We ran HSE06 on Sc4BS3 in Cmmm and found that its lowest optical phonon at the zone centre (negative if imaginary) is 161.6 cm⁻¹.
We ran PBEsol on AlCuPtTi in F-43m and found that its lowest optical phonon at the zone centre (negative if imaginary) is 95.23 cm⁻¹.
We ran HSE06 on Cu<sub>2</sub>NbSi<sub>4</sub>Ti in P4mm and found that its energy of formation is -0.48 eV/atom.
We ran PBEsol on BGaP<sub>2</sub> in P-4m2 (biaxially strained by +2.4% in the (110) plane) and found that its lowest optical phonon at the zone centre (negative if imaginary) is 165.0 cm⁻¹.
When CsF<sub>6</sub>Tc in Fm-3m is calculated with AM05, the volume is 29.2 Å³/atom.
We ran r²SCAN on Na4BaSb2 in R-3m and found that its mean electron mass is 0.14 m_e.
When B<sub>2</sub>NbTi<sub>2</sub> in P4/mbm is calculated with PBEsol, the lowest optical phonon at the zone centre (negative if imaginary) is 179.1 cm⁻¹, the resistivity from phonons at 300 K (in the basal plane) is 37.66 μΩ cm, the resistivity from phonons at 300 K (along c) is 16.21 μΩ cm, the electron-phonon coupling constant λ is 0.549 and the electrons' mean free path at 300 K is 3.812 nm.
We ran PET-MAD-S 1.6 (machine-learned potential) on Ge<sub>2</sub>PdSrZn in I-4m2 (remark: without LO-TO splitting) and found that its top optical phonon is 204 cm-1.
When Mg2Zn3O5 in Imm2 is calculated with PBEsol (remark: without LO-TO splitting), the top optical phonon is 574 cm-1.
When ordered SrSe<sub>0.5</sub>Te<sub>0.5</sub> in P4/mmm is calculated with PBEsol (remark: without LO-TO splitting), the top optical phonon is 154 cm-1.
When 3C-aluminium nitride (sheared by +2.25% between the [110] and [001] axes) is calculated with r²SCAN, the mean distance to the nearest neighbour is 1.882 Å, the shortest distance from N to its first shell of neighbours is 1.882 Å and the longest distance from N to its first shell of neighbours is 1.901 Å.
We ran rVV10 on TiSnTaSe6 in P3m1 and found that its computed band gap is 0.00 eV.
When AuGa<sub>3</sub>Mg<sub>3</sub>Pd<sub>2</sub> in P-62m is calculated with PET-OMat-S (machine-learned potential), the energy of formation is -0.52 eV/atom.
We ran SevenNet-0 (machine-learned potential) on Cd<sub>5</sub>PbS<sub>6</sub> in R3 (remark: without LO-TO splitting) and found that its top optical phonon is 267 cm-1.
When LiPd<sub>2</sub>Y<sub>6</sub>Zn<sub>3</sub> in I4mm is calculated with HSE06, the computed band gap is 0.00 eV.
We ran AM05 on Al<sub>2</sub>In<sub>2</sub>NP<sub>3</sub> in P3m1 and found that its volume is 20.4 Å³/atom.